Simulation summary

formula & system & observed & method & valence band maximum below the vacuum level [eV] \\
\hline
tetragonal GeO$_2$ & (001) facet, 7.2 Å thick & - & HSE06@PBE & 8.3 \\
4H-ZnS & (11$\bar{2}$0) facet, 3.8 Å thick & ZnS (phase not stated): ionisation energy = 7.5 eV (photothreshold) & PBE0 & 7.3 \\